RPBE//r2SCAN+rVV10 predicts that the removal of one surface atom as NH3(g) on β-Si<sub>3</sub>N<sub>4</sub>(0001) surface bearing 6.0 NH<sub>2</sub> and 6.0 NH per nm², with 1.3 HF per nm² adsorbed (lateral cell area of 1.50 nm²) (remark: not checked against measurements; an upper bound) has an energy required for removal at the least strongly held site found, any ligands being taken from the surface of 0.07 eV.
r2SCAN+rVV10 predicts that the removal of one surface atom as WO2Cl2(g) on O-precovered W(110) (θ_O = 0.5 ML, 2×1, threefold hollows) after Cl adsorption to a coverage of 10.6 nm⁻² (lateral cell area of 1.13 nm²) (remark: not checked against measurements; a rebuilt layer, which a real surface needn't reach; an upper bound) has an energy required for removal at the least strongly held site found, any ligands being taken from the surface of 2.07 eV.
r2SCAN+rVV10 predicts that the removal of one surface atom as CF4(g) on initially bare diamond(100), with symmetric dimers (2×1), after adsorbing 15.8 HF per nm² (1.01 nm² cell) (remark: not checked against measurements; an upper bound; r2SCAN+rVV10's magnetism here may be an artefact) has an energy required for removal at the least strongly held site found, any ligands being taken from the surface of 5.12 eV.
r2SCAN+rVV10 gives the removal of one surface atom as H2O(g) on rearranged model of OH-containing a-SiO<sub>2</sub> with HCl adsorbed at an areal density of 0.7 nm⁻² (lateral cell area of 1.45 nm²) (remark: not checked against measurements; a rebuilt layer, which a real surface needn't reach; an upper bound; one patch of a glass that a learned potential made) an energy required for removal at the least strongly held site found, any ligands being taken from the surface of 1.02 eV.
RPBE//r2SCAN+rVV10 predicts that the removal of one surface atom as SiF4(g) on Si(111)(2×2) + 7.8 F/nm², adsorbed on the bare adatom–rest-atom surface (lateral cell area of 1.53 nm²) (remark: not checked against measurements; a rebuilt layer, which a real surface needn't reach; an upper bound) has an energy required for removal at the least strongly held site found, any ligands being taken from the surface of 1.30 eV.
r2SCAN+rVV10 gives the removal of one surface atom as Rh(g) on Cl-covered Rh(111) at a coverage of 4.0 Cl atoms/nm², starting from the clean surface (lateral cell area of 0.75 nm²) (remark: not checked against measurements; an upper bound; r2SCAN+rVV10's magnetism here may be an artefact) an energy required for removal at the least strongly held site found, any ligands being taken from the surface of 6.96 eV.
RPBE//r2SCAN+rVV10 gives the removal of one surface atom as ZnCl2(g) on initially bare wurtzite ZnO(10-10) with 1.5 O/nm² each replaced by 2 Cl (lateral cell area of 1.34 nm²) (remark: not checked against measurements; an upper bound) an energy required for removal at the least strongly held site found, any ligands being taken from the surface of 1.77 eV.
rev-vdW-DF2//r2SCAN+rVV10 gives the removal of one surface atom as SiF4(g) on initially bare 4H-SiC(11-20) after adsorption of 11.2 HF per nm² (lateral cell area of 1.07 nm²) (remark: not checked against measurements; a rebuilt layer, which a real surface needn't reach; an upper bound) an energy required for removal at the least strongly held site found, any ligands being taken from the surface of 2.70 eV.
RPBE//r2SCAN+rVV10 gives the removal of one surface atom as GeBr4(g) on Ge(111), with one H on each top Ge atom, after replacing 7.2 H per nm² by Br (1.25 nm² cell) (remark: not checked against measurements; an upper bound) an energy required for removal at the least strongly held site found, any ligands being taken from the surface of 2.24 eV.